Calculated properties

Formula & Symmetry & Method & Modulus of rigidity (G) [GPa] & Elastic modulus (E) [GPa] & Poisson coefficient & Crystallographic density D$_{x}$ [g/cc] & Modulus of hydrostatic compression [GPa] & Universal anisotropy index (5G_V/G$_{R}$ + K$_{V}$/K$_{R}$ − 6) & lab value \\
\hline
orthorhombic (H$_{3}$O)LiSO$_{4}$ & Pna2$_{1}$ & DFT (r2SCAN) & 15.9 & 41.4 & 0.30 & 2.05 & 33.6 & 0.28 & - \\
tetragonal MnRhO$_{4}$ & I4$_{1}$md & r²SCAN+U & 98.4 & 260 & 0.32 & 6.23 & 240 & 4.9 & - \\
monoclinic Ba$_{6}$PtAs$_{2}$ & C2/m & r²SCAN+rVV10 & 5.7 & 15.0 & 0.32 & 4.33 & 13.4 & 2.9 & - \\
hexagonal YbCuBi & P6$_{3}$/mmc & DFT (r2SCAN) & 28.9 & 73.6 & 0.27 & 10.4 & 47.9 & 0.56 & - \\
C12H8AgF6N6P & P-1 & r²SCAN+rVV10 & 7.3 & 19.1 & 0.31 & 2.23 & 15.5 & 6.5 & - \\
tetragonal Ni$_{7}$GaP$_{2}$ & I4/mmm & DFT (r2SCAN) & 84.4 & 223 & 0.32 & 7.90 & 204 & 0.14 & - \\
hexagonal La$_{3}$CuAl$_{3}$Ge$_{2}$ & P$\bar{6}$2m & DFT (r2SCAN) & 27.4 & 73.0 & 0.33 & 5.75 & 70.0 & 6.9 & - \\
olivine-type Ca$_{2}$GeS$_{4}$ & - & r²SCAN+rVV10 & 19.6 & 51.5 & 0.31 & 2.66 & 45.4 & 0.41 & density 2.58 g/cm³ (orthorhombic) \\